r2SCAN meta-GGA predicts that CaGeF6 (space group R-3) has a volume of 14.3 Å³/atom.

r2SCAN meta-GGA gives CdAlSbTe (space group R3m) a shear modulus of 22 GPa and a Young's modulus of 58 GPa.